Calculated properties

## FeYC2 (P4/nmm, no. 129), keeping the LuFeC2 lattice
PBEsol+DMFT results
largest screened d-shell local moment in the paramagnetic phase: 0.534 Bohr magnetons
maximum equal-time d-shell moment: 1.806 Bohr magnetons
ratio of the quasiparticle effective mass to the band mass: 1.571

## InNi2Cu (I-4m2, no. 119)
PBEsol+DMFT results
largest screened d-shell local moment in the paramagnetic phase: 0.127 Bohr magnetons
maximum equal-time d-shell moment: 0.973 Bohr magnetons
ratio of the quasiparticle effective mass to the band mass: 1.493

## TiAg2Cl6 (R-3, no. 148), keeping the Ag2ZrCl6 lattice
PBEsol+DMFT results
largest screened d-shell local moment in the paramagnetic phase: 0.025 Bohr magnetons
maximum equal-time d-shell moment: 1.290 Bohr magnetons

## Fe6NiCo (Cmmm, no. 65)
PBEsol+DMFT results
largest screened d-shell local moment in the paramagnetic phase: 1.891 Bohr magnetons
maximum equal-time d-shell moment: 2.396 Bohr magnetons

## Ga3Al3Zn2Fe (P-62m, no. 189)
PBEsol+DMFT results
largest screened d-shell local moment in the paramagnetic phase: 0.227 Bohr magnetons
maximum equal-time d-shell moment: 1.635 Bohr magnetons
ratio of the quasiparticle effective mass to the band mass: 1.140

## Fe2CaC2 (I4/mmm, no. 139), under 2 GPa pressure
PBEsol+DMFT results
largest screened d-shell local moment in the paramagnetic phase: 0.177 Bohr magnetons
maximum equal-time d-shell moment: 1.681 Bohr magnetons
ratio of the quasiparticle effective mass to the band mass: 1.271

## SnAg2Mn (Fm-3m, no. 225), keeping the MnPd2Sn lattice
PBEsol+DMFT results
largest screened d-shell local moment in the paramagnetic phase: 3.629 Bohr magnetons
maximum equal-time d-shell moment: 3.724 Bohr magnetons

## Co3Ti5 (P4/mmm, no. 123)
PBEsol+DMFT results
largest screened d-shell local moment in the paramagnetic phase: 0.374 Bohr magnetons
maximum equal-time d-shell moment: 1.650 Bohr magnetons
ratio of the quasiparticle effective mass to the band mass: 1.476